[Ce(C2O4)(H2O)6]⁺ in aqueous solution, dodecahedral, doublet, ligand bound by 2 carboxyl O; ligand, in any protonation state: oxalate
functional: B3LYP-D4/C-PCM with 12 explicit outer waters
average Ce–O(carboxyl) bond length: 2.476 Å
mean cerium–oxygen distance for inner-sphere water ligands: 2.594 Å
number of solute–H···OH₂ hydrogen bonds to the outer waters: 10
total number of HBs accepted from the outer solvating waters: 4